Simulation summary

r²SCAN+rVV10 run on La4IrTe2S (space group #10) finished: unscreened intraband plasma energy = 2.35 eV, smallest eigenvalue of the unscreened plasma frequency tensor = 1.85 eV, lowest plasmon energy = 13.46 eV, solar absorptance α_s (opaque) = 65 %, visible light transmission (VLT) through a 10 nm film = 56 %, hyperbolic bandwidth = 0.00 eV
DFT-r2SCAN run on CoIr3 (space group #25) (remark: metallic, and in good metals electrons carry most of the heat) finished: B/G = 2.13, v_l = 5.22 km s⁻¹, transverse sound velocity = 2.81 km s⁻¹, mean sound speed = 3.13 km s⁻¹, T_D = 391 K, minimum phonon thermal conductivity = 1.1 W/m·K